SiO2 in a low-density amorphous state, reaction Si-O + HCl → Si-Cl + H-O of one molecule with one Si-O bond, at one 1.64 Å bond picked for a low product, with the attacked Si bonded to 4 O, and the leaving O to 2 Si at an angle of 134° to the bond, at the transition state by r²SCAN+rVV10 (remark: the glass is a bond-switching model) → net Bader charge of the silicon atom under attack 3.22 e, Bader charge of the leaving oxygen -1.54 e, QTAIM charge of the molecule's Cl atom -0.72 e, q_Bader(transferred H) 0.66 e